DFT results

At the DFT-r2SCAN level, the (011) surface plane of LiBiO3 in #56 shows a surface energy of 1.3 J m-2.